Calculated properties

formula & case & functional & remark & relative energy with respect to the ferroelectric Pca2_1 film [meV per formula unit] \\
\hline
orthorhombic antipolar HfO₂ (space group No. 61, Pbca) containing calcium on 6.25% of its cation sites and charge-balancing oxygen vacancies on 3.12% of its O sites & lattice-matched to the polar phase's (111) plane under 0% biaxial strain, own minimum-energy orientation, cation disorder from a single Hf₃₀Ca₂O₆₂ SQS & r2SCAN+rVV10 & not checked against measurements & -20.0 \\
polar orthorhombic (Pca21) HfO₂ with Al on 12.5% of the cation sites and compensating vacancies on 3.12% of the O sites & lattice-matched to the polar phase's (001) plane under -2% biaxial strain, own minimum-energy orientation, cation disorder from a single Hf₂₈Al₄O₆₂ SQS & r2SCAN+rVV10 & not checked against measurements; a more distorted form of the stress-free polar phase is lower & -10.8 \\
orthorhombic antipolar Hf₀.₅Zr₀.₅O₂ (space group No. 61, Pbca) containing strontium on 3.12% of its cation sites and charge-balancing oxygen vacancies on 1.56% of its O sites & lattice-matched to the polar phase's (001) plane under +3% biaxial strain, own minimum-energy orientation, cation disorder from a single Zr₁₆Hf₁₅SrO₆₃ SQS & HSE06 on r2SCAN+rVV10 geometries & not checked against measurements & -22.3 \\
orthorhombic antipolar HfO₂ (space group No. 61, Pbca) containing yttrium on 6.25% of its cation sites and charge-balancing oxygen vacancies on 1.56% of its O sites & lattice-matched to the polar phase's (111) plane under 0% biaxial strain, own minimum-energy orientation, cation disorder from a single Hf₃₀Y₂O₆₃ SQS & r2SCAN+rVV10 & not checked against measurements & -14.4 \\
orthorhombic antipolar HfO₂ (space group No. 61, Pbca) containing magnesium on 6.25% of its cation sites and charge-balancing oxygen vacancies on 3.12% of its O sites & lattice-matched to the polar phase's (111) plane under 0% biaxial strain, own minimum-energy orientation, cation disorder from a single Hf₃₀Mg₂O₆₂ SQS & PBEsol & not checked against measurements & -8.4 \\
polar orthorhombic (Pca21) ZrO₂ with Ga on 6.25% of the cation sites and compensating vacancies on 1.56% of the O sites & lattice-matched to the polar phase's (001) plane under -3% biaxial strain, own minimum-energy orientation, cation disorder from a single Zr₃₀Ga₂O₆₃ SQS & PBEsol & not checked against measurements & -54.5 \\
monoclinic P21/c ZrO₂ with uncompensated V_O on 3.12% of the O sites & pseudomorphic to the polar phase's (001) plane biaxially strained by +2%, adopting its own minimum-energy orientation, Zr₃₂O₆₂ cell & r2SCAN & not checked against measurements & -73.3 \\
tin-doped HfO₂, monoclinic P21/c polymorph, 6.25% cation-site doping & lattice-matched to the polar phase's (111) plane under 0% biaxial strain, own minimum-energy orientation, cation disorder from a single Hf₃₀Sn₂O₆₄ SQS & PBEsol & not checked against measurements; the monoclinic phase is strongly distorted & 22.4 \\
N:ZrO₂ (antipolar Pbca, N on 3.12% of anion sites, compensating V_O on 1.56% of O sites) & pseudomorphic to the polar phase's (111) plane biaxially strained by +2%, adopting its own minimum-energy orientation, Zr₃₂O₆₁N₂ cell & r2SCAN+rVV10 & not checked against measurements & -3.0 \\
polar Pca2₁ phase of HfO₂ doped with N on 3.12% of anion sites and compensated by vacancies on 1.56% of O sites & pseudomorphic to the polar phase's (111) plane biaxially strained by -2%, adopting its own minimum-energy orientation, Hf₃₂O₆₁N₂ cell & r2SCAN & not checked against measurements & 0.0 \\
Sc-doped monoclinic HfO₂ (P21/c) with Sc on 6.25% of cation sites and charge-compensating vacancies on 1.56% of O sites & lattice-matched to the polar phase's (111) plane under +2% biaxial strain, own minimum-energy orientation, cation disorder from a single Hf₃₀Sc₂O₆₃ SQS & HSE06 on r2SCAN+rVV10 geometries & not checked against measurements & -1.4 \\
t-phase ZrO₂ (P42/nmc) with 12.5% Sc (cation-site basis) and 3.12% compensating O vacancies (O-site basis) & lattice-matched to the polar phase's (001) plane under +2% biaxial strain, own minimum-energy orientation, cation disorder from a single Zr₂₈Sc₄O₆₂ SQS & HSE06 on r2SCAN+rVV10 geometries & the same calculation in r2SCAN+rVV10 missed its lab check; the polar phase is strongly distorted; the tetragonal cell is distorted, and is tetragonal only on average & -48.8 \\
t-Hf₀.₅Zr₀.₅O₂ (space group P42/nmc) with uncompensated vacancies on 3.12% of the O sublattice & lattice-matched to the polar phase's (111) plane under +2% biaxial strain, own minimum-energy orientation, cation disorder from a single Hf₁₆Zr₁₆O₆₂ SQS & r2SCAN & the same calculation in r2SCAN+rVV10 missed its lab check; the tetragonal cell is distorted, and is tetragonal only on average & 22.0 \\
La-doped monoclinic ZrO₂ (P21/c) with La on 6.25% of cation sites and charge-compensating vacancies on 1.56% of O sites & lattice-matched to the polar phase's (001) plane under -2% biaxial strain, own minimum-energy orientation, cation disorder from a single Zr₃₀La₂O₆₃ SQS & LDA & not checked against measurements & -2.0 \\
Y-doped monoclinic HfO₂ (P21/c) with Y on 12.5% of cation sites and charge-compensating vacancies on 3.12% of O sites & lattice-matched to the polar phase's (001) plane under -2% biaxial strain, own minimum-energy orientation, cation disorder from a single Hf₂₈Y₄O₆₂ SQS & PBEsol & not checked against measurements & -16.7 \\
polar orthorhombic (Pca21) Hf₀.₅Zr₀.₅O₂ with Sc on 12.5% of the cation sites and compensating vacancies on 3.12% of the O sites & lattice-matched to the polar phase's (111) plane under +2% biaxial strain, own minimum-energy orientation, cation disorder from a single Hf₁₄Zr₁₄Sc₄O₆₂ SQS & r2SCAN & not checked against measurements; the polar phase is strongly distorted; the best-oriented polar phase is strongly distorted & 0.0 \\